## unpassivated, adsorbate-free Ge(001) surface, 2×1, reaction Ge2H6(g) → Ge2H5* + H* (dissociative adsorption) at the two atoms of one dimer (bare Ge and bare Ge), surface cell area 2.56 nm²
HSE06-D3(BJ)//r2SCAN+rVV10 results
remark: r2SCAN+rVV10 missed its lab check on barriers
energy barrier measured from the adsorbed state: 0.68 eV
transition-state energy relative to the separated reactants: -0.11 eV
reverse activation barrier Ea(rev): 2.02 eV
overall energy barrier (largest rise from any state to a later one): 0.68 eV

## Mo(110) (clean surface), reaction C6H9* + H2 → hexyne + H* at a full inhibitor layer of 3-hexyne (bound by hexyne → C6H9* + ½ H2; 3.3 per nm²), 1.54 nm² surface unit cell
RPBE//r2SCAN+rVV10 results
remark: r2SCAN+rVV10 missed its lab check on layers' densities and losses; a lower path may exist; the reference surface relaxed to a lower form; the saddle covers only part of the step; the saddle may be that of another motion; the top comes before the co-reactant splits
reaction barrier from the adsorbed state: 0.50 eV
transition-state energy relative to the separated reactants: 0.71 eV

## α-cristobalite SiO2(101) surface with 4.9 single silanols/nm², etch step (*O)3Si(CH3) + HF(g) → (*O)2SiF(CH3) + *OH (HF breaking the Si-O back bond), 1.63 nm² supercell
r2SCAN+rVV10 results
remark: this method missed its lab check on barriers
activation energy Ea with respect to the adsorbed reactant state: 1.57 eV
transition-state energy relative to the separated reactants: 0.93 eV
backward barrier: 0.50 eV

## amorphous HfO2 with 6.7×10¹⁴ F atoms/cm², ligand transfer F* + NbCl5 → Cl* + NbFCl4, which hands Cl to a top Hf atom (originally bonded to 5 F and 1 O), surface unit cell of 1.19 nm²
rev-vdW-DF2//r2SCAN+rVV10 results
remark: r2SCAN+rVV10 missed its lab check on barriers; a higher saddle may lie on the way; a lower path may exist; one patch of a glass that a learned potential made; the barrier may be largely the molecule's release from another site; the surface is metastable, as it has a lower form
energy barrier from the adsorbed state: 0.80 eV
transition-state energy relative to the separated reactants: -0.31 eV
ETS − E_products(ads): 0.19 eV

## amorphous Al2O3 with 7.2×10¹⁴ F atoms/cm², ligand transfer F* + SiHCl(CH3)2 → H* + SiFCl(CH3)2, which hands H to a top Al atom (originally bonded to 2 O and 2 F), surface unit cell of 1.11 nm²
RPBE//r2SCAN+rVV10 results
remark: r2SCAN+rVV10 missed its lab check on barriers; one patch of a glass that a learned potential made; the barrier may be largely the molecule's release from another site; the surface is metastable, as it has a lower form
energy barrier from the adsorbed state: 1.04 eV
transition-state energy relative to the separated reactants: 0.99 eV
ETS − E_products(ads): 0.43 eV
Ea,overall (largest rise from any state to a later one, incl. desorption): 1.04 eV

## clean ruthenium (0001) surface, reaction SiH4 → SiH3* + H* (dissociative adsorption), surface cell area 1.01 nm²
r2SCAN+rVV10 results
remark: this method missed its lab check on barriers; a lower path may exist; no saddle was found
activation energy from the start of the reaction path: 0.00 eV

## Si(100)-(2×1), with one H on each dimer atom, etch step (*Si)2(*SiH)SiF + HF(g) + H2O(g) → (*Si)(*SiH)SiF2 + *SiH + H2O(g) (HF breaking the Si-Si back bond, with H2O as the proton's relay; biaxially strained by -2%), 1.14 nm² cell
rev-vdW-DF2//r2SCAN+rVV10 results
remark: r2SCAN+rVV10 missed its lab check on barriers; a higher saddle may lie on the way; the saddle covers only a later part of the step
activation energy Ea with respect to the adsorbed reactant state: 1.28 eV
transition-state energy relative to the separated reactants: 0.46 eV

## H-covered Si(001)-2×1, reaction GeH2(g) + H* → GeH3* (insertion in a surface bond) at a surface Ge atom next to Ge, surface cell area 2.36 nm²
ωB97M-V//r2SCAN+rVV10 results
remark: not checked against measurements
energy barrier measured from the adsorbed state: 0.31 eV
transition-state energy relative to the separated reactants: -0.57 eV
activation energy of the reverse reaction starting from an intermediate: 1.58 eV
overall energy barrier (largest rise from any state to a later one): 0.31 eV

## organosilicate glass (SiCOH) with CH3/Si = 1 (Si22C22O33H66 model), reaction Si-CH3 + HF → Si-F + CH4 of one molecule with one Si-CH3 bond, at the bond with the lowest TS energy found
r2SCAN+rVV10 results
remark: barely checked against measurements; the glass is a bond-switching model; probably about 0.2 eV too low, to judge by coupled cluster on molecules
activation energy Ea from the lowest-energy pre-reaction state at the bond: 1.75 eV

## β-Si3N4(0001) slab capped with 6.0 NH2/nm² and 6.0 NH/nm², etch step (*N)SnF3 + HCl(g) → *NH + SnClF3(g) (HCl breaking the last Sn-N back bond; once the site has reacted with 2 HF; Sn in place of the reacting Si atom; the site also has a dative bond to *NH; the site also has a dative bond to *NH2), 1.50 nm² supercell
HSE06-D3(BJ)//r2SCAN+rVV10 with a ωB97M-V cluster correction results
remark: r2SCAN+rVV10 missed its lab check on barriers; a higher saddle may lie on the way; the saddle covers only a later part of the step
activation energy Ea with respect to the adsorbed reactant state: 0.87 eV
transition-state energy relative to the separated reactants: 0.37 eV
effective activation energy Ea,eff (largest rise from any state to any subsequent state, desorption included): 2.01 eV

## m-ZrO2(-111) hydroxylated with 4.5 bridging OH nm⁻², reaction Mo(PhEt)2 → Mo(PhEt)* + PhEt (Mo(PhEt)2 = bis(ethylbenzene)molybdenum), 1.33 nm² surface unit cell
HSE06-D3(BJ)//r2SCAN+rVV10 results
remark: r2SCAN+rVV10 missed its lab check on barriers; a higher saddle may lie on the way; a lower path may exist
reaction barrier from the adsorbed state: 1.66 eV
transition-state energy relative to the separated reactants: 0.23 eV

## Cu2O(100) with 5.6 bridging OH per nm² (a model of copper's native oxide), carrying the product of O-H* + MoCl5 → O-MoCl4* + HCl, reaction MoCl4* + H2 → MoHCl3* + HCl, 1.43 nm² surface unit cell
optB88-vdW//r2SCAN+rVV10 results
remark: not checked against measurements; a lower path may exist
reaction barrier from the adsorbed state: 1.21 eV
transition-state energy relative to the separated reactants: 1.15 eV